First-principles data

Calculations on orthorhombic W42Tc6Si11 [Pmm2] with r²SCAN yield a density of 15.99 g/cm³, an energy above competing phases of 29 meV/atom, a cohesive energy of 7.31 eV/atom and a states at Fermi level of 0.29 per eV per atom.

Calculations on Cs4Cd6S9 [P1] with r²SCAN yield a density of 4.36 g/cm³ and a cohesive energy of 2.86 eV/atom.

With r2SCANh, we obtain for triclinic Tl2Cd27Be6S35 [P1] a density of 4.72 g/cm³.

With r²SCAN, we obtain for orthorhombic HfTcSi2 [Pbam] a density of 9.02 g/cm³, an energy above competing phases of 52 meV/atom, a cohesive energy of 6.21 eV/atom and a states at Fermi level of 0.53 per eV per atom.

With r²SCAN, we obtain for monoclinic Na3LiSn2O6 [C2/m] a density of 4.94 g/cm³, an energy above competing phases of -8 meV/atom and a cohesive energy of 4.33 eV/atom.

Calculations on hexagonal NbV2Re6N6 [P6_3/mmc] with r²SCAN yield a density of 14.62 g/cm³, an energy above competing phases of 33 meV/atom, a cohesive energy of 6.57 eV/atom and a states at Fermi level of 0.24 per eV per atom.

Calculations on La11Se8S8 [C2] with r²SCAN yield a density of 5.58 g/cm³, a cohesive energy of 5.63 eV/atom and a states at Fermi level of 0.325 per eV per atom.

Calculations on monoclinic Na2Sc24Sb6N21 [C2/m] with r²SCAN yield a density of 4.51 g/cm³, an energy above competing phases of 96 meV/atom, a cohesive energy of 5.84 eV/atom and a states at Fermi level of 0.23 per eV per atom.

With r2SCAN+U, we obtain for tetragonal WMo2O6 [P4_2/mnm] a density of 7.33 g/cm³ and an energy above competing phases of -13 meV/atom.

With r²SCAN, we obtain for tetragonal NaHf2Ta2Al13Si [P4/nmm] a density of 5.83 g/cm³, a cohesive energy of 4.62 eV/atom and a states at Fermi level of 0.173 per eV per atom.

With r²SCAN, we obtain for Y2NiSi3 [Pmmn] a density of 4.93 g/cm³, an energy above competing phases of 35 meV/atom, a cohesive energy of 5.35 eV/atom and a states at Fermi level of 0.44 per eV per atom.

Calculations on monoclinic Cu2RuCl5 [Cm] with revTPSS yield a density of 4.01 g/cm³ and a states at Fermi level of 0.65 per eV per atom.

With r²SCAN, we obtain for rhombohedral ScTi2VO6 [R3] a density of 4.46 g/cm³, an energy above competing phases of 25 meV/atom and a cohesive energy of 6.74 eV/atom.

Calculations on triclinic H3P7O9 [P1] (spin-paired calculation) with r²SCAN yield a density of 1.62 g/cm³ and a cohesive energy of 4.40 eV/atom.

With r2SCAN+rVV10, we obtain for trigonal NaSc28As24Te8 [P-3m1] a density of 4.93 g/cm³, an energy above competing phases of 36 meV/atom, a cohesive energy of 4.99 eV/atom and a states at Fermi level of 0.18 per eV per atom.

Calculations on monoclinic SiPSe [C2] with r2SCAN+rVV10 yield a density of 3.22 g/cm³, an energy above competing phases of 24 meV/atom and a cohesive energy of 4.00 eV/atom.